monoclinic zirconium triselenide (space group P2_1/m, #11), 2D sheet, number of layers: 2 / r²SCAN+rVV10 / VBM depth below vacuum: 5.43 eV
Rb3As (space group P63/mmc), Si substituting for As, 1 in 6 / DFT-r2SCAN (remark: doubtful) / D(E) averaged from about 0.4 eV below to about 0.4 eV above EF: 0.284 states/eV per atom